First-principles data

At the r2SCAN+rVV10 level, one F atom on free-standing pristine monolayer 1H-WSe2 (at the transition state for passing through) shows a deformation energy E_def of the sheet of 1.78 eV and a net spin magnetic moment μs of 1 μB. According to LAK on r2SCAN geometries, a Zn atom (bonded to 4 O at 1.89 to 2.41 Å) in a-GaZnO (Ga:Zn = 2:1) (quenched sample no. 7, free of defects) (remark: such values missed their lab check; a learned potential made the glass) has a ⁶⁷Zn quadrupolar coupling constant C_Q of 35.5 MHz. At the r2SCAN on r2SCAN+rVV10 geometries level, an O atom (in C6MoO6; bonded to C; one of 2 alike) of reacted Mo(CO)6 (split into C5MoO5 (on Ta) and CO (on Ta)) on bare θ-TaN(0001), ending in Ta (adsorption density 1.12 nm⁻²) (remark: the surface is metastable, as it has a lower form; other products may be lower) shows a ground-state partial charge on O from Bader analysis of -1.13 e. According to rev-vdW-DF2, the band of the bend of OH bonded to two Hf (mixed with the bend of OH bonded to Hf and Mo; the 3rd highest in wavenumber of 4 such; one mode per cell) at the reacting site after the step O-H* + MoO2Cl2 → O-MoO2Cl* + HCl on amorphous HfO2 with a surface OH density of 6.7 nm⁻² (A_cell = 1.2 nm²) (remark: such values missed their lab check in r2SCAN+rVV10; one small patch, and a learned potential made the glass; the product may have lower forms) has a band position (harmonic approximation) of 713 cm⁻¹. At the r2SCAN level, RuSi [No. 221] (shear plane (110), shear direction [001], constant isotropic confining pressure 4 GPa, all other stresses relaxed, stress and strain zeroed after pressurization) shows a Ru-Si bond length (most elongated bond of this type) under a shear strain of 0% of 2.511 angstrom, a Ru-Si bond length (most elongated bond of this type) under a shear strain of 1.4% of 2.528 angstrom, a Ru-Si bond length (most elongated bond of this type) under a shear strain of 3.5% of 2.554 angstrom, a Ru-Si bond length (most elongated bond of this type) under a shear strain of 7% of 2.603 angstrom and a Ru-Si bond length (most elongated bond of this type) under a shear strain of 10.5% of 2.660 angstrom. According to ωB97M-V//ωB97X-D3(BJ), the gas-phase dissociative ionization e⁻ + TeH(NHtBu) → TeH⁺ + NHtBu + 2 e⁻ (remark: not checked against measurements) has a thermochemical threshold Eth(0 K) of 10.98 eV. At the RPBE//rev-vdW-DF2 level, the elementary step Al(C2H5)3* → Al(C2H5)2* + C2H5* on the Al/Ir termination of IrAl(110) in the presence of 15.6 preadsorbed Ir atoms/nm² (lateral cell area: 1.02 nm²) (remark: a bond is so stretched that an adsorbate may be little more than its pieces; an adsorbed state may be short-lived; it may split as it lands; no saddle, as the path falls straight to the products) shows an Ea along the proposed path (from the adsorbed reactant) of 0.04 eV. At the DD-PBE0 on HSE06 geometries level, the manganese-beryllium pair (Mn_Ga–Be_i) in α-GaN (charge +1, spin 5/2, about Cs symmetry, nucleus: Ga with 4 N at 1.90 to 1.96 Å, 3.0 Å from the atom with the most spin, mean of 2 alike) (remark: the isotropic part lacks core polarization) shows an A_iso(⁶⁹Ga) of 8.18 MHz and a dipolar hyperfine coupling T(⁶⁹Ga) (A∥ = A_iso + 2T) of 0.78 MHz. At the r2SCAN level, a Si•(O₂Si) dangling bond near the Si(111)/SiO2 boundary (1.4 Å into the amorphous SiO2 from interface 1, total charge +1, reaction: Si-H → bare Si + H in a nearby bond) (remark: one path at one site in one model; the same calculation in HSE06 missed its lab check) shows a reverse reaction barrier of 0.43 eV. According to ωB97M-V/SMD//B3LYP-D4, the aqueous cleavage of the Si-As bond of SiH2(OH)-AsH2 (a cluster model of arsenic-doped silicon) by HF with H3O⁺ (3 more waters included explicitly, 1 mol dm⁻³ etchant with its components already associated, proceeds associatively) (remark: this method missed its lab check; the change with temperature is unreliable) has a maximum Gibbs energy rise from the reactants or any minimum to a later transition state at 80 °C of 63.4 kJ mol⁻¹ and a decadic logarithm of the Eyring–Polanyi rate per bond in s⁻¹ at 80 °C with the pre-formed etchant complex at 1 mol dm⁻³ of 3.5. According to rev-vdW-DF2, H abstraction from adsorbed Mo((CH3)3CN)2(N(CH3)2)2, giving Mo(CH3C(CH2)(CH3)N)((CH3)3CN)(N(CH3)2)2* and H*, on Mo(110) at a CO precoverage of 9.1 nm⁻² (lateral cell area: 1.75 nm²) (remark: this method missed its lab check on clean surfaces' barriers; the barrier may be far too high, as the path may not begin at the reactant's lowest pose) has an activation barrier relative to the adsorbed reactant of 1.64 eV and a transition-state energy referenced to the vapour-phase reactant of 0.41 eV. According to PBEsol, the band of the torsion of OH bonded to Si (one mode per cell) at the reacting site after the step O-H* + SiPh(OMe)3 → O-SiPh(OMe)2* + MeOH on (101)-oriented alpha-cristobalite SiO2 with 4.9 Q3 Si-OH surface sites per nm² (A_cell = 1.6 nm²) (remark: not checked against measurements; another conformer than in r2SCAN+rVV10; the product may have lower forms; rough, from few k-points) has an integrated IR absorption intensity per cell, summed over both in-plane polarisations of 12 km/mol. According to dielectric-dependent r2SCAN hybrid on r2SCAN geometries, B interstitial at the C core of the vacancy-type Frank partial in SiC [No. 186] (4H polytype, b = 1/4[0001], ξ along ⟨11-20⟩, faulted (0001) plane, lowest-energy core among those searched, 12.3 Å line length per defect) (remark: the same calculation in r2SCAN missed its lab check in Si; the clean core has a lower form, which was corrected for; the core shifts or is rebuilt, so it depends on the defects' spacing) has an Eb to the dislocation (Eb > 0 attractive), EF at midgap, q_core = 0, q_bulk = +1 of 5.75 eV. At the DD-PBE0 on HSE06 geometries level, the aluminum-chlorine pair (Al_Zr–Cl_O) in monoclinic ZrO2 [No. 14] (charge -1, spin 1/2, on the O site with 3 Zr at a mean 2.09 Å, about C1 symmetry, nucleus: Zr with 7 O at 2.03 to 2.33 Å, 3.96 Å from the atom with the most spin) (remark: hardly checked against measurements for such a metal; the orbital term is left out, and may be large; the isotropic part lacks core polarization) shows a ⁹¹Zr dipolar hyperfine term T (A∥ = a_iso + 2T) of 0.82 MHz. According to rev-vdW-DF2, adsorbed TaF5 on Si-terminated TaSi2(10-12) carrying 7.9 pre-adsorbed Cl per nm² (lateral cell area: 1.53 nm²) (remark: this method missed its lab check on clean surfaces; the surface itself rearranges; the layer rearranges into a lower form than its reference; may include a further rebuilding of the surface; it binds differently on the clean surface) has a ΔE_ads relative to the clean surface (positive = weaker adsorption) of 0.28 eV. At the rev-vdW-DF2//r2SCAN+rVV10 level, the reaction O-H* + Si2Cl6 → O-Si(SiCl3)Cl2* + HCl (first ligand exchange; SiCl3 = trichlorosilyl) on anatase TiO2(001) with a terminal hydroxyl coverage of 4.7 OH/nm² (lateral cell area of 1.28 nm²) (remark: r2SCAN+rVV10 missed its lab check on barriers; other bonds change too; the path ends above the lowest product, and the step's own rise may be far lower; the saddle may be that of another motion) shows an overall barrier height, largest energy difference between any state and a later, higher one, counting desorption of 0.46 eV. According to PBEsol (partly with r2SCAN force constants) + T-matrix, nickel at an interstitial site (Ni_i) in β-Ga2O3 [No. 12] (charge state +2, 2 unpaired electrons) (remark: not checked against measurements; the defect's scattering is probably a little low; a charged defect's resonance can depend on the cell's size; leaves out scattering by the defect's spin or reorientation) has a f_res,min from the phonon scattering phase shifts, sharp or broad resonance of 2.5 THz. According to HSE06 on r2SCAN+rVV10 geometries, a HfS2 monolayer on a polar CuBiP2S6 monolayer (√3×√3 HfS2 on the Cu side of the 1×1 polar layer, rotated 30°, polar layer strained to match and polarized toward the interface) (remark: not checked against measurements) has a calculated band-gap energy of 1.48 eV. At the transition-state theory on HSE06-D3(BJ)//r2SCAN+rVV10 level, the etch step (*GeH)(*Si)2Si(OH) + HF(g) + H2O(g) → (*GeH)(*Si)SiF(OH) + *SiH + H2O(g) (HF breaking the Si-Si back bond, with H2O as the proton's relay) on Si0.5Ge0.5(100), with OH on each dimer's Si and H on its Ge, on alternate sides of the row (at the Si that starts bonded to O at 1.66, Si at 2.35, Si at 2.36 and Ge at 2.47 Å, whose 2.35 Å bond breaks, 1.22 nm² cell) (remark: r2SCAN+rVV10 missed its lab check on barriers; one random arrangement of the alloy; other bonds change too) shows a common logarithm of the rate coefficient in s⁻¹ for crossing the barrier from the adsorbed state at 25 °C of -13.8, a common logarithm of the rate coefficient in s⁻¹ for crossing the barrier from the adsorbed state at 250 °C of -2.2 and a common logarithm of the rate coefficient in s⁻¹ for crossing the barrier from the adsorbed state at 600 °C of 4.1. According to ωB97M-V/C-PCM//B3LYP-D4, the aqueous cleavage of the Si-Si bond of SiF-Si at a corner of a ten-atom cage cut from silicon and capped with H, as on a (111) face (a cluster model of silicon) by acid hydrolysis with H3O⁺ (3 further explicit waters, etchant at 1 mol/L, associative path) (remark: this method missed its lab check; the change with temperature is unreliable; rough, as its top isn't a saddle; a lower path may exist; probably too high, as the hydronium must stay beside the bond) has a lg(k/s⁻¹) per bond from Eyring theory at 80 °C and c(etchant) = 1 mol/L of -17.5 and a lg(k/s⁻¹) per bond from Eyring theory at 160 °C and c(etchant) = 1 mol/L of -13.8. At the ωB97M-V//ωB97X-D3(BJ) level, the exchange reaction PtF6(g) + Ga(CH3)3(g) → Pt(CH3)F5(g) + Ga(CH3)2F(g) shows a transmission coefficient κ (Eckart tunneling, highest TS, 100 °C) of 1, a transmission coefficient κ (Eckart tunneling, highest TS, 200 °C) of 1, a transmission coefficient κ (Eckart tunneling, highest TS, 300 °C) of 1 and a transmission coefficient κ (Eckart tunneling, highest TS, 400 °C) of 1. At the r2SCAN level, a free-standing [100] NW (diameter 0.81 nm) of OsSi [No. 221] (wire stoichiometry Os6Si6, 12 atoms in the 1D unit cell) shows a bond deficit of the ideal cut normalised to the bulk bond count (r_cut = 3.05 Å) of 31 % and an undercoordinated atom fraction (as cut, before relaxation) of 83 %. According to r2SCAN+rVV10 on rev-vdW-DF2 geometries, an ordered monolayer of the carboxylic acid C8H8O2 (R-COOH → RCOO* + ½ H2, R = benzyl) on adsorbate-free Cu(100) surface (remark: this kind of calculation missed its lab check) has a SAM packing density with the lowest energy per adsorbate (3.94 vs 4.51 vs 5.26) of 3.94 molecules/nm². At the r2SCAN level, a free-standing 0.55 nm thick (001) film of HfSi2 [Cmcm] (3 atomic layers) shows a density of states at the Fermi level of 0.478 states/(eV atom).